Calculated properties

ZnAlSbTe (space group R3m) by evGW0 from r2SCAN -> minimum direct band gap (evGW0) 2.38 eV
CuPt-ordered Ga0.5Al0.5As by evGW0 from r2SCAN -> minimum direct band gap (evGW0) 2.01 eV
HgCdTeSe (space group I212121) by evGW0 from r2SCAN -> minimum direct band gap (evGW0) 0.61 eV
TlZnGaO4 (space group R3m) by evGW0 from r2SCAN -> minimum direct band gap (evGW0) 2.34 eV